{"compound": "reaction Rh(cod)(Cp)* + O* → Rh(cyclo[CCHCHCHCH])(cod)* + OH* on Rh(111) precovered with 7.6 O per nm²", "system": "1.57 nm² cell, cod: 1,5-cyclooctadiene", "method": "harmonic transition-state theory on rev-vdW-DF2", "remark": "this method missed its lab check on clean surfaces' barriers; the layer rearranges into a higher form than its reference, and a lower one may exist; the layer has a lower arrangement that the search missed; the search may have missed a lower arrangement of the layer; may be too fast, as any rise to the separated fragments isn't counted", "log10 of the forward rate constant in s⁻¹ (200 °C, per site at unit coverages)": 7.3, "log10 of the forward rate constant in s⁻¹ (300 °C, per site at unit coverages)": 8.3, "log10 of the forward rate constant in s⁻¹ (400 °C, per site at unit coverages)": 9.0}
{"compound": "dissociation of adsorbed SiH2I into adsorbed SiHI and adsorbed H on the Si-terminated (021) surface of ZrSi2 (c < a < b setting)", "method": "harmonic transition-state theory on rev-vdW-DF2", "remark": "this method missed its lab check on barriers; a pose with a barely broken bond is lower", "log10 of the forward rate constant in s⁻¹ (200 °C)": 8.4, "log10 of the forward rate constant in s⁻¹ (300 °C)": 9.2, "log10 of the forward rate constant in s⁻¹ (400 °C)": 9.7}
{"compound": "amorphous phase of In-Ga-Zn-O with 1:3:6 cation stoichiometry", "system": "Ga atom (bonded to 4 O; 3.58 Å from the defect) at an O vacancy holding one H (charge -1; as H on metal; the missing O was bonded to 4 Zn; nearest metals Zn at 1.6 Å, Zn at 1.8 Å, Zn at 1.8 Å, Zn at 2.3 Å and Zn at 3.1 Å)", "method": "LAK on r2SCAN geometries", "remark": "such values missed their lab check; a learned potential made the glass; metals trap two of the electrons, and in HSE06 such forms are almost never as stable as charge +1", "quadrupole coupling C_Q of ⁷¹Ga [MHz]": 16.3}
{"compound": "amorphous InZnO_x (In/Zn = 1/3)", "system": "O atom (of a hydroxyl; neighbours Zn at 2.09 Å (which has 4 O), In at 2.19 Å (6 O), In at 2.34 Å (6 O); H at 0.986 Å; 0.99 Å from the defect) at interstitial H (charge +1; as a hydroxyl; nearest metals Zn at 2.4 Å, Zn at 2.4 Å, Zn at 2.6 Å, In at 2.6 Å and In at 2.9 Å)", "method": "LAK with a full core hole on r2SCAN geometries", "remark": "such values missed their lab check; a learned potential made the glass", "shift of the onset of the O K-edge absorption (relative to the same atom without the defect) [eV]": 1.91, "shift of the centroid of the O K-edge absorption (relative to the same atom without the defect) [eV]": 1.21}
{"compound": "amorphous In-Ga-Zn oxide (In:Ga:Zn = 10:1:1)", "system": "O atom (bonded to 3 In; 3.80 Å from the defect) at interstitial H (charge +1; as a hydroxyl; nearest metals Ga at 2.4 Å, In at 2.6 Å, In at 2.8 Å, In at 2.9 Å and Zn at 3.2 Å)", "method": "LAK on r2SCAN geometries", "remark": "such values missed their lab check; a learned potential made the glass; includes a lasting rearrangement of the glass", "quadrupole coupling C_Q of ¹⁷O [MHz]": 3.27}
{"compound": "amorphous InGaO_x (In/Ga = 1/5)", "system": "O atom (bonded to 2 Ga; 3.57 Å from the defect) at interstitial H (charge +1; as a hydroxyl; nearest metals Ga at 2.5 Å, In at 2.6 Å, Ga at 2.6 Å, Ga at 2.7 Å and In at 2.8 Å)", "method": "r2SCAN", "remark": "not checked against measurements; a learned potential made the glass; without the cell's charged background, about 0.2 eV higher per unit of positive charge; with the core hole its sign may differ", "initial-state O 1s binding-energy shift (relative to its element's mean in the defect-free film) [eV]": 0.20, "initial-state O 1s binding-energy shift (relative to the same atom without the defect) [eV]": 0.01}
{"compound": "bare θ-TaN(0001), ending in Ta", "system": "O atom (in C6MoO6; bonded to C; one of 2 alike) of reacted Mo(CO)6 (split into C5MoO5 (on Ta) and CO (on Ta)), coverage 1.12 per nm²", "method": "r2SCAN ΔSCF on r2SCAN+rVV10 geometries", "remark": "not checked against measurements; the surface is metastable, as it has a lower form; other products may be lower; a charge-transfer final state, so the main line may lie higher", "core-level O 1s binding-energy shift (relative to O bonded to C in gaseous hexacarbonylmolybdenum, after adding the adsorbate-free surface's work function) [eV]": -1.97, "final-state (screening) part of the O 1s shift (relative to O bonded to C in gaseous hexacarbonylmolybdenum, after adding the adsorbate-free surface's work function) [eV]": -2.18}
{"compound": "SnSe2/Al2Se3 heterobilayer with polar α-In2Se3-type Al2Se3", "system": "1×1 on 1×1 cells, the polar layer strained to fit, the polar layer's dipole away from SnSe2, which lies on its sixfold side", "method": "optB86b-vdW", "remark": "not checked against measurements", "valence band offset (SnSe2's edge minus the polar layer's) [eV]": 0.701, "valence band edge of SnSe2 relative to the vacuum below the polar layer [eV]": -4.338, "conduction band offset (SnSe2's edge minus the polar layer's) [eV]": -0.199, "conduction band edge of SnSe2 relative to the vacuum below the polar layer [eV]": -3.598}
{"compound": "bond scission step RhCl3* → RhCl2* + Cl* on the Al/Rh-terminated (110) facet of RhAl at an initial coverage of 11.9 H* per nm²", "system": "1.01 nm² cell", "method": "harmonic transition-state theory on rev-vdW-DF2", "remark": "this method missed its lab check on clean surfaces' barriers; any barrier to entering the layer is left out; may be too fast, as any rise to the separated fragments isn't counted", "log10 of the reaction probability per collision from the gas (300 °C, if the layer doesn't block it)": 0.0}
{"compound": "H-Ge(100) surface (2×1, 1 H on each dimer atom)", "system": "etch step (*Ge)2(*GeH)GeF + F2(g) → (*Ge)2GeF2 + *GeHF (F2 breaking the Ge-Ge dimer bond), 1.28 nm² cell", "method": "HSE06-D3(BJ)//r2SCAN+rVV10", "remark": "its k-points omit Γ, so the gap may be too wide", "theoretical gap of the thin slab with its surface states (before the step) [eV]": 1.75, "highest occupied level of the slab (before the step, relative to vacuum) [eV]": -5.41, "lowest unoccupied level of the slab (before the step, relative to vacuum) [eV]": -3.66, "theoretical gap of the thin slab with its surface states (after the step, with any gaseous product gone) [eV]": 1.84, "highest occupied level of the slab (after the step, with any gaseous product gone, relative to vacuum) [eV]": -5.54, "lowest unoccupied level of the slab (after the step, with any gaseous product gone, relative to vacuum) [eV]": -3.70}
{"compound": "amorphous SiO2 with 4.1 OH/nm²", "system": "reaction O-H* + O-Sb(NMe2)2* → (O)2Sb(NMe2)* + HNMe2 (later ligand exchange; following O-H* + Sb(NMe2)3 → O-Sb(NMe2)2* + HNMe2; the grafted Sb is bonded to one O of the surface), 1.45 nm² cell", "method": "ωB97M-V//r2SCAN+rVV10 with a CCSD(T) cluster correction", "remark": "not checked against measurements; may be largely strain; one patch of a glass that a learned potential made", "reaction energy (to the separated products) [eV]": 0.91, "reaction energy (to the adsorbed products, before desorption) [eV]": 0.02, "desorption energy of the gaseous product [eV]": 0.88}
{"compound": "GaAs", "system": "vacancy–S complex (V_{As}–S_{As}), net spin 0 μB at charge 0 and 1 μB at charge -1", "method": "HSE06", "remark": "the same atoms are lower as another defect; it has rearranged away from the named sites", "transition level above valence band (0/-1) [eV]": 0.87, "transition level below conduction band (0/-1) [eV]": 0.47}
{"compound": "amorphous In-Zn oxide (In:Zn = 2:1)", "system": "In atom (bonded to 5 O; 3.92 Å from the defect) at an O vacancy holding one H (charge +1; as H on metal; the missing O was bonded to 2 In and 2 Zn; nearest metals Zn at 2.2 Å, Zn at 2.3 Å, In at 2.3 Å, In at 2.6 Å and In at 3.0 Å)", "method": "HSE06 on r2SCAN geometries", "remark": "such values missed their lab check, which had only other elements; a learned potential made the glass", "quadrupole coupling C_Q of ¹¹⁵In [MHz]": -281}
{"compound": "a bilayer of GaSe-type Ga2SeTe (Te-Ga-Ga-Se from the bottom) on ZrSe2 sliding from AbC AccA to AbC BaaB stacking", "system": "sites lettered from the bottom, anions in capitals, strained to a common lattice", "method": "LDA", "remark": "not checked against measurements; rough, as the gap is nearly or fully closed", "change in the electrostatic potential step (vacuum above minus below) [mV]": -101.8, "switchable 2D polarization (half the magnitude of the change in the vertical dipole per area) [pC/m]": 0.451, "sliding barrier (out of AbC AccA stacking) [meV per unit cell]": 37.21, "sliding barrier per area (out of AbC AccA stacking) [meV/Å²]": 2.993, "sliding barrier (out of AbC BaaB stacking) [meV per unit cell]": 3.58, "peak interlayer shear stress (out of AbC AccA stacking) [MPa]": 529}
{"compound": "amorphous phase of In-Ga-Zn-O with 1:1:2 cation stoichiometry", "system": "Ga atom (neighbours O at 1.85, 1.86, 1.87 and 1.92 Å; nearest metal Zn at 2.81 Å; 4.06 Å from the defect) at an O vacancy with one H 4.3 Å away (charge 0; as H on metal; the missing O was bonded to 2 In and 2 Zn; the metals nearest to the vacant site are Zn at 1.9 Å, In at 2.1 Å, Zn at 2.2 Å, Zn at 2.6 Å and Zn at 3.2 Å)", "method": "LAK on r2SCAN geometries", "remark": "a learned potential made the glass; it may ionize in a larger cell; this form is never the stable one in HSE06", "net s spin on the atom (in its PAW sphere) [electrons]": 0.006, "net p spin on the atom (in its PAW sphere) [electrons]": 0.005, "net d spin on the atom (in its PAW sphere) [electrons]": 0.001}
{"compound": "a-Al2O3 (7.2 F/nm²)", "system": "C atom (bonded to O and 2 C; one of 2 alike) of intact adsorbed hexafluoroacetylacetone (enol), coverage 0.90 per nm²", "method": "r2SCAN+rVV10", "remark": "one small patch, and a learned potential made the glass; the surface is metastable, as it has a lower form", "bond length C-O [Å]": 1.26, "shortest bond length C-C [Å]": 1.39, "longest bond length C-C [Å]": 1.54, "height above the adsorbate-free surface's top heavy atom [Å]": 1.1}
{"compound": "amorphous phase of In-Ga-Zn-O with 2:3:1 cation stoichiometry", "system": "In atom (bonded to 6 O; 3.90 Å from the defect) at an O vacancy holding one H (charge -1; as H on metal; the missing O was bonded to 2 In, 1 Ga and 1 Zn; nearest metals In at 1.7 Å, Zn at 2.2 Å, Ga at 2.3 Å, In at 3.1 Å and Ga at 3.4 Å)", "method": "LAK on r2SCAN geometries", "remark": "such values missed their lab check, which had only other elements; a learned potential made the glass; it may ionize in a larger cell; metals trap two of the electrons, and in HSE06 such forms are almost never as stable as charge +1; the sign means little, as η is near 1", "quadrupole coupling C_Q of ¹¹⁵In [MHz]": 95}
{"compound": "ceria (CeO2)", "system": "cerium-site silver", "method": "G0W0@r2SCAN + r2SCAN relaxation energies", "remark": "less sure for a partly filled d or f shell; r2SCAN misplaces the host's 4f levels; a charge may not be stable; the host's gap may be too narrow; not converged with the cell's size; not checked against measurements", "transition level above valence band (-1/-2) [eV]": 1.84, "transition level above valence band (-2/-3) [eV]": 1.83}
{"compound": "the reaction 2 Co(s) + SiH(CH3)3(g) → Co2Si(s) + 1/2 C(s) + 5/2 CH4(g)", "method": "r2SCAN+rVV10//rev-vdW-DF2", "remark": "not checked against measurements", "electronic reaction energy [eV]": -1.39, "reaction free energy with each gas at 1 bar (200 °C) [eV]": -2.09, "reaction free energy with each gas at 1 bar (300 °C) [eV]": -2.24, "reaction free energy with each gas at 1 bar (400 °C) [eV]": -2.38}
{"compound": "perovskite-type KNbO3", "system": "(110) film at +2% biaxial strain, space group P1, pseudocubic axes a ≤ b", "method": "PBEsol", "remark": "not checked against measurements; functionals give different space groups; the cell is polar, so this may be a frozen ferroelectric's response; one mode may be slightly unstable", "ionic polarization from formal charges [μC/cm²]": 29.6}
{"compound": "3C-SiC", "space_group": "F-43m, No. 216", "system": "Pt dopant on a Si site (Pt_{Si}), net spin 1 μB at charge +1 and 2 μB at charge 0", "method": "r2SCAN", "remark": "the spin is unsure", "mass-weighted displacement ΔQ between the charge states (+1/0) [amu^½ Å]": 0.70, "largest displacement of an atom between the charge states (+1/0) [Å]": 0.05}
{"compound": "clean InAs(110)", "system": "surface As atom (bonded to 3 In, and to Si of the adsorbate; 0.3 Å below the adsorbate-free surface's top heavy atom) beside the adsorbed product of the step SiMe3(NMe2) → SiMe3* + NMe2*, coverage 0.64 per nm²", "method": "HSE06 ΔSCF on r2SCAN+rVV10 geometries", "remark": "its lab check passed, but had no case like this; its calibration, in a metal, may not carry over; the product may have lower forms", "core-level As 3d5/2 binding energy (from the vacuum level of the adsorbate-free surface, calibrated to one measured line) [eV]": 45.59}
{"compound": "Mo3Si", "space_group": "Pm-3n, No. 223", "system": "B interstitial defect (B_{i}), most stable site, B next to 1 Si and 4 Mo, B taken from α-rhombohedral B", "method": "r2SCAN", "remark": "not checked against measurements", "solution energy (without zero-point energy) [eV]": 3.44}
{"compound": "B-doped InGaZnO4 (R3m, 6.25% of Ga sites, 7.7×10²⁰ cm⁻³)", "system": "crystal with Ga and Zn in separate layers, periodic array of neutral dopants, at the undoped r2SCAN lattice, site symmetry m, no spin-orbit coupling", "method": "TASK on r2SCAN geometries", "remark": "not checked against measurements", "dopant scattering potential for electrons (rms matrix element times cell volume, between states 0.60 Å⁻¹ apart and 1.09 eV from the band edge) [eV Å³]": 20}
{"compound": "α-AlF3(01-12) at its sixfold site", "system": "reaction Al* + NH3(g) → Al(NH3)* at a top Al atom (originally bonded to 6 F), 1.92 nm² cell", "method": "rev-vdW-DF2//r2SCAN+rVV10", "remark": "not checked against measurements; a state may be metastable", "reaction energy of the ligand's uptake [eV]": -1.72}
{"compound": "H-decorated O vacancy near the SiO2/Si(001) interface in model 3", "system": "0.3 Å into the Si from interface 1", "method": "HISS", "remark": "one site in one model; not checked against measurements", "passivation reaction energy (negative if exothermic) exchanging atoms with H2 molecules (Fermi level at mid-gap of Si) [eV]": 0.20}
{"compound": "gaseous WHCl2", "system": "name: dichlorohydridotungsten", "method": "binary-encounter-Bethe (BEB) theory on G0W0 levels//ωB97X-D3(BJ)", "remark": "not checked against measurements", "total electron-impact ionization cross section at 10 eV [Å²]": 0.238, "total electron-impact ionization cross section at 12 eV [Å²]": 0.689, "total electron-impact ionization cross section at 15 eV [Å²]": 2.54, "total electron-impact ionization cross section at 20 eV [Å²]": 5.85, "total electron-impact ionization cross section at 30 eV [Å²]": 9.82, "total electron-impact ionization cross section at 50 eV [Å²]": 12.6}
{"compound": "Ni(iPr-dad)2 adsorbed on Ni/Si-terminated NiSi(111) precovered with 3.9 Cl per nm²", "system": "1.54 nm² cell, iPr-dad: 1,4-diisopropyl-1,4-diazabutadiene", "method": "rev-vdW-DF2", "remark": "includes a transfer of charge that depends on the cell, and is probably overstated; the search may have missed a lower arrangement of the layer", "longest C-C bond length within the adsorbate [Å]": 1.53, "longest Ni-N bond length within the adsorbate [Å]": 1.91, "longest C-N bond length within the adsorbate [Å]": 1.48}
{"compound": "pre-abstraction complex for RhH(PF3)4 + OH → Rh(PF3)4 + H2O (gas phase)", "system": "doublet", "method": "ωB97X-D3(BJ)", "entropy at 298 K and 1 bar relative to the separated reactants [J/(mol K)]": -92.9, "total Hirshfeld charge on the first reactant's atoms [e]": 0.00, "net spin population on the first reactant's atoms": 0.01}
{"compound": "GaP", "system": "Sn dopant on a P site (Sn_{P}), net spin 1 μB at charge 0 and 0 μB at charge -1", "method": "DD-r2SCAN", "remark": "such barriers missed their lab check, and real ones can be far lower", "Marcus capture barrier (hole capture at charge -1) [eV]": 0.16}
{"compound": "V_O defect in the interface region of a-HfO2 on a-Al2O3", "system": "4.1 Å into the amorphous HfO2 from interface 1, at a site bonded to 3 Hf, Fermi level at the VBM of amorphous HfO2, against O2 molecules", "method": "HSE06", "remark": "one site in one model; not converged with the cell's size; a lower structure may be missing; not checked against measurements", "formation energy (charge +2) [eV]": -0.03}
{"compound": "cubic Sc2O3", "system": "Zr–N complex (Zr_{Sc}–N_{O}), in its lowest form at each charge", "method": "DD-r2SCAN", "remark": "not checked against measurements", "relaxation volume (charge -2, Fermi level at the valence band top) [Å³]": 9.7, "relaxation volume (charge -2, Fermi level at the conduction band bottom) [Å³]": 7.1, "slope of the formation energy with tensile biaxial strain in the (001) plane (charge -2, Fermi level at the valence band top, minimum over orientations) [meV/%]": -130, "slope of the formation energy with tensile biaxial strain in the (001) plane (charge -2, Fermi level at the valence band top, maximum over orientations) [meV/%]": -127, "slope of the formation energy with tensile strain under uniaxial stress along [110] (charge -2, Fermi level at the valence band top, minimum over orientations) [meV/%]": -85, "slope of the formation energy with tensile strain under uniaxial stress along [110] (charge -2, Fermi level at the valence band top, maximum over orientations) [meV/%]": -13}